Computed values

InTe, sheet | PET-OMAD-S (machine-learned potential) (remark: without LO-TO splitting) | highest-frequency Γ mode without LO–TO splitting: 200 cm-1
PbHg3SeTe3 in P4/mmm, #123 | MACE-MPA-0 (machine-learned potential) (remark: without LO-TO splitting) | highest-frequency Γ mode without LO–TO splitting: 104 cm-1
CuBiTeCl2 in Cmcm, #63 | optB88-vdW (remark: without LO-TO splitting) | highest-frequency Γ mode without LO–TO splitting: 276 cm-1
ordered Ta0.5Nb0.5Te4 in P422, #89 | GGA-PBEsol (remark: without LO-TO splitting) | highest-frequency Γ mode without LO–TO splitting: 220 cm-1